{"formula": "Ca4Al2Sb2Se3", "sg": "R-3m", "xc": "r2SCANh", "magnetization M [μB per atom]": 0.00}
{"formula": "ReAu5Bi3Sb3As6", "sg": "P-3", "xc": "r²SCAN", "crystal density [g/cm3]": 10.42, "decomposition energy (negative if stable) [meV/atom]": 122, "cohesive energy [eV atom⁻¹]": 3.06, "DOS(E_F) [per eV per atom]": 0.45}